Calculations on a tellurium substitutional on selenium (site 3 of 4) in HfSn3Se8 (space group P2/m) (1-in-16 replacement) with DFT (PBE) yield a density of states within about 0.4 eV of the Fermi level of 0.183 states/eV per atom.
Calculations on an antimony substitutional on tin in MoSn3S8 (space group R-3m) (1-in-6 replacement) with DFT (LDA) yield a density of states within about 0.4 eV of the Fermi level of 0.399 states/eV per atom.
Calculations on neutral antisite gold on the thorium sublattice in ThAu2Al2 (space group P4/nmm) (30-site supercell) with r2SCAN+D3(BJ)-ATM yield a density of states within about 0.4 eV of the Fermi level of 0.401 states/eV per atom.
Calculations on Hf5ZrN6 (space group P2/m) with RPBE yield a density of states within about 0.4 eV of the Fermi level of 0.287 states/eV per atom.